First-principles data

amorphous silicon-tellurium (15 at.% Si and 85 at.% Te) / hybrid DFT (HSE06) (remark: a learned potential made the glass) / computed electronic gap not counting tail states: 1.41 eV